Simulation summary

the (11-20) WC-type NbN surface (7.4-Å-thick slab) was studied in PBE, where its surface energy equals 2.8 J/m2.

As measured, NaCl (Fm-3m) has a surface energy of 0.3 J/m² (single crystal). A (110) slab of sodium chloride (NaCl) (6.0-Å-thick slab) was studied in PBE+rVV10L (remark: doubtful: it includes the strain energy of another functional's geometry), where its surface energy equals 0.4 J/m2.

A (11-20) slab of thallium yttrium sulfide (TlYS2) (space group R-3m) (7.9-Å-thick slab) was studied in PBEsol, where its surface energy equals 0.7 J/m2.

A (100) slab of nickel gallium antimonide (Ni2GaSb) (space group Pmn2_1) (7.3-Å-thick slab) was studied in SevenNet-0 (machine-learned potential), where its surface energy equals 1.0 J/m2.

Within PBE, the (11-20) surface of Zn3SSeTe (space group P3m1) (4.1 Å film) is found to have a surface energy of 0.2 J/m2.

The (010) surface of HfZrO4 (space group Pmmn) (5.4 Å film) was studied in MACE-MPA-0 (machine-learned potential), where its surface energy equals 1.6 J/m2.

Within WC, the (0001) t-Te surface (10.0-Å-thick slab) is found to have a surface energy of 0.5 J/m2.

The (11-20) surface of MgCdS2 (space group P3m1) (6.1 Å film) was studied in r2SCAN, where its surface energy equals 0.6 J/m2.

the (100) YFeAsS surface (space group P4/nmm) (4.4-Å-thick slab) was studied in PBE, where its surface energy equals 0.4 J/m2.

Within LDA, a (001) slab of altaite (PbTe) (19.7-Å-thick slab) (remark: doubtful: it includes the strain energy of another functional's geometry) is found to have a surface energy of 0.3 J/m2.

Within PBEsol, the (100) surface of AuPS4 (space group I-4) (6.6 Å film) (remark: doubtful: it includes the strain energy of another functional's geometry) is found to have a surface energy of -0.1 J/m2.

Within rev-vdW-DF2, the (111) antifluorite Ir2P surface (12.9-Å-thick slab) (remark: doubtful: it includes the strain energy of another functional's geometry) is found to have a surface energy of 2.2 J/m2.

Within r2SCAN, the (0001) surface of hexagonal Gd2O3 (space group P-3m1) (5.8 Å film) (remark: doubtful: it includes the strain energy of another functional's geometry) is found to have a surface energy of 0.9 J/m2.

Within PBE, a (11-20) slab of iron platinum silicide (FePtSi4) (space group R-3m) (5.7-Å-thick slab) (remark: doubtful: it includes the strain energy of another functional's geometry) is found to have a surface energy of 1.3 J/m2.

the (110) NaCl-type SrSe surface (6.6-Å-thick slab) was studied in LDA (remark: doubtful: it includes the strain energy of another functional's geometry), where its surface energy equals 0.9 J/m2.

Within r2SCAN, the (100) η2-CuAl surface (15.9-Å-thick slab) (remark: doubtful: it includes the strain energy of another functional's geometry) is found to have a surface energy of 1.7 J/m2.